{"compound": "pristine Mo(110)", "system": "surface Mo atom (bonded to 10 Mo, and to N of the adsorbate; 0.1 Å above the adsorbate-free surface's top heavy atom; one of 5 alike) beside reacted W(NtBu)2(NMe2)2 (split into C10H24N3W (on Mo) and C2H6N (on Mo)), θ = 0.65 nm⁻²", "method": "r²SCAN on r²SCAN+rVV10 geometries", "remark": "other products may be lower", "Q_Bader of Mo (ground state) [e]": 0.21, "Bader charge of Mo with the core hole (hole charge included) [e]": -0.22, "spread of the Mo 3d5/2 initial-state shifts across like atoms (highest minus lowest) [eV]": 0.23}